DFT results

## glassy InGaZnO4, O atom (bonded to 2 In, 1 Ga and 1 Zn at 1.85 to 2.55 Å), defect-free, quenched sample 3
r2SCAN results
remark: such values missed their lab check; a learned potential made the glass
¹⁷O NMR quadrupolar coupling parameter C_Q: 2.85 MHz
quadrupolar asymmetry: 0.81